{"formula": "In3AlAs4", "sg": "P-43m", "case": "Cd on In's site, an ordered alloy", "xc": "r²SCAN+rVV10", "minimum Cd–As interatomic distance in charge state 0 [Å]": 2.62, "Cd dopant offset from the lattice site at q = 0 [Å]": 0.00, "minimum Cd–As interatomic distance in charge state -1 [Å]": 2.62, "Cd dopant offset from the lattice site at q = -1 [Å]": 0.00}